{"compound": "K2NaCl3", "space_group": "P-3m1", "system": "+1.5% biaxial strain in the (0001) plane, other dimensions held", "method": "DFT (PBEsol)", "remark": "without LO-TO splitting", "highest Γ-point phonon frequency [cm-1]": 194}
{"compound": "TiVO4", "space_group": "I-4m2, #119", "system": "at 8 GPa", "method": "DFT (PBEsol)", "volumetric strain [%]": -4.857}
{"compound": "AgCuBr2", "space_group": "P3m1, #156", "method": "DFT-LDA", "lowest zone-centre optic mode frequency (negative when imaginary) [cm-1]": 23.94}
{"compound": "ordered Ge0.5Si0.5O2", "space_group": "Cmmm, #65", "method": "SevenNet-l3i5+D3(BJ) (machine-learned potential)", "atomic volume [Å3/atom]": 8.6}